Compound & Theory & Remark & Segregation energy of the defect from the NiSi2 lattice interior (negative = trapped at the boundary) [eV] \\
\hline
diffusion of the pair of substitutional P and a vacancy on Si sites along the Σ5 (310)[001] symmetric tilt grain boundary in fluorite NiSi2 & RPBE & not checked against measurements & -0.70 \\